Calculated properties

compound; space group; case; theory; remark; result; observed
ZrSnSe3Te; P3m1; Sb substitutional on Sn, 1/4 substitution; PBE+D3(BJ); -; "a-axis lattice constant 3.830 Å; unit-cell parameter c 12.37 Å; mean distance between the dopant and its 6 nearest neighbours 2.780 Å; relative change in volume per atom 0.466 %"; -
Na2CuInP2 (sodium copper indium phosphide); P-4m2; (001) face, 14.2 Å slab; DFT-PBE; -; ionization potential (IP) 2.22 eV; -
Ge7Si; P3m1; neutral vacancy on the Ge sublattice (site 3 of 7), calculated in a cell of 32 atoms; DFT-PBEsol; -; "average outward relaxation of the first-neighbor shell around the defect -0.588 Å; largest displacement of a host atom 2.089 Å"; -
manganese sulfide; I-4m2; neutral S interstitial, 32-atom cell, Mn-rich growth conditions; DFT-PBE; -; ΔE_f 2.78 eV; -
InAlPSb; P3m1; -; PET-OMAD-S (machine-learned potential); without LO-TO splitting; maximum zone-center phonon frequency (no LO-TO splitting) 348 1/cm; -
intermetallic W2Mo; Cmmm; -; PET-MAD-S 1.6 (machine-learned potential); -; formation enthalpy -0.01 eV/atom; -
MoCrSi2 (molybdenum chromium silicide); P2_1; (001) face, 9.4 Å slab; r²SCAN+rVV10; -; vacuum work function 4.05 eV; -
SnGeO4(001); P2_1/c; 7.6 Å slab; DFT-PBEsol; -; theoretical E_g 1.03 eV; -
CdGeSe3; R3m; sheet, 2 layers; rVV10; -; average DOS within approximately ±0.2 eV of the Fermi level 0.594 states/eV per atom; -
GeSiO4; P-42_1m; neutral vacancy on the Si sublattice, 24-atom supercell, elemental reference states; DFT-PBEsol; -; ΔE_f 14.42 eV; -
zirconium germanate(100); I-4m2; 3.9 Å slab; HSEsol; -; electron affinity χ 4.23 eV; -
K2S; Fm-3m; neutral K vacancy, 24-atom cell, K-rich; MACE-MPA-0 (machine-learned potential); -; ΔE_f 1.53 eV; -
TiSnSSe3; Cm; -; PET-OMat-S (machine-learned potential); doubtful: it includes the strain energy of another functional's geometry; formation enthalpy -0.68 eV/atom; -
MgZnO2 (magnesium zinc oxide); P3m1; neutral vacancy on the Zn sublattice, (0001)-oriented, in-plane biaxial strain of +1.5%, supercell size 36 atoms; DFT-PBEsol; -; "theoretical maximum gap around the Fermi energy 2.103 eV; theoretical electronic gap between occupied and empty levels 0.000 eV"; Mg0.5Zn0.5O (alloy): band gap 4.5 eV (film)
GaAl5As6 (gallium aluminum arsenide); Cm; Ge substitutional on As (site 2 of 6), 1/18 substitution; optB86b-vdW; doubtful: it includes the strain energy of another functional's geometry; ΔE_sub 1.60 eV; -
BiSbSTe2; R3m; sheet, 1 layer; DFT-HSE06; doubtful: the step to a band edge, which was taken from another method's bands, may not hold here; ionization potential (IP) 6.45 eV; -